Calculated properties

According to HSE06 on r2SCAN geometries (VASP), interstitial Cu at the triple Shockley stacking fault (5,3) on (0001) in SiC (P63mc, #186) (4H polytype, Zhdanov notation read towards the Si face, charge state +1) (remark: not checked against measurements; uncertain by about 0.01 eV from the potential step across the fault) has a ΔE_seg (most stable site in or adjacent to the polar fault vs. the side where the guest is lower in energy, < 0 if bound) of 0.049 eV.

According to r2SCAN, Re on Au's site at the coherent twin boundary on (111) in Au (Fm-3m, #225) (remark: not checked against measurements) has a ΔE_seg (site adjacent to the fault plane, nearest position, negative = segregation favored) of 0.097 eV and an E_seg at the most stable site near the fault, negative for binding of 0.028 eV.

According to RPBE on r2SCAN geometries, Be on Rh's site at the top of the slip by 1/6[11-2] on (111) in Rh (Fm-3m, #225) (remark: not checked against measurements) has a ΔE_seg (site adjacent to the fault plane, nearest position, negative = segregation favored) of -0.081 eV.

At the BEEF-vdW on rescaled rev-vdW-DF2 geometries level, substitutional C at the Si site 3.0 Å below the Co/Si-terminated CoSi(100) surface (relaxed C position: off-site) (remark: the same calculation in rev-vdW-DF2 missed its lab check on pure metals) shows a segregation energy E_seg with respect to the same type of site at a depth of 4.4 Å (negative if this site is favoured) of -0.09 eV.